DFT results

Q: What does DFT (PBEsol) give for a two-dimensional structure of ScSbSe$_2$Te (+1% biaxial strain in its plane) (remark: doubtful)?
A: The ionization energy is 4.79 eV.

Task: estimate the HSEsol result for a two-dimensional structure of ordered Sn$_{0.5}$Ge$_{0.5}$Se (remark: doubtful).
Answer: ionization energy 5.16 eV

Task: estimate the DFT (PBE) result for a two-dimensional structure of GaS.
Answer: ionization energy 6.27 eV

Task: estimate the DFT (PBE) result for a two-dimensional structure of PbCl$_2$ (+1.5% biaxial strain in its plane).
Answer: ionization energy 7.45 eV

Q: What does DFT (PBE) give for a two-dimensional structure of GeSSe (remark: doubtful)?
A: The ionization energy is 5.67 eV.

Task: estimate the HSE06@PBE result for a two-dimensional structure of WS$_2$.
Answer: ionization energy 5.91 eV

Q: What does DFT (PBEsol) give for a two-dimensional structure of InS?
A: The ionization energy is 5.78 eV.

Task: estimate the DFT (PBE) result for a sheet of Bi4SSe3Te2.
Answer: ionization energy 5.67 eV

Task: estimate the DFT (PBE) result for a sheet of GeBi2S2Te2 (+1.6% uniaxial strain in its plane, at right angles to a shortest lattice vector) (remark: doubtful).
Answer: ionization energy 5.63 eV

Q: What does RPBE give for a two-dimensional structure of SnTe (remark: doubtful: the k-points may have missed a band edge, or a crossing of bands)?
A: The ionization energy is 3.83 eV.

Q: What does HSE06@PBE give for a two-dimensional structure of ordered W$_{0.5}$Mo$_{0.5}$Se$_2$ (on the lattice of WMoS4)?
A: The ionization energy is 5.21 eV.

Task: estimate the DFT-LDA result for a sheet of Bi5SbTe9 (-0.5% biaxial strain in its plane).
Answer: ionization energy 5.43 eV

Q: What does r²SCAN+rVV10 give for a two-dimensional structure of BiSb$_3$S$_6$?
A: The ionization energy is 6.01 eV.

Q: What does DFT (PBEsol) give for a sheet of As (+3% uniaxial strain in its plane, at right angles to a shortest lattice vector)?
A: The ionization energy is 4.23 eV.

Q: What does HSE06 hybrid DFT give for a two-dimensional structure of ordered W$_{0.5}$Mo$_{0.5}$S$_2$?
A: The ionization energy is 6.21 eV.

Q: What does DFT (PBE) give for a sheet of WTe2 (+1.5% biaxial strain in its plane)?
A: The ionization energy is 4.75 eV.